{"compound": "gaseous InS⁻", "system": "singlet, anion of: indium monosulfide", "method": "ωB97X-D3(BJ)", "R_In–S [angstrom]": 2.292}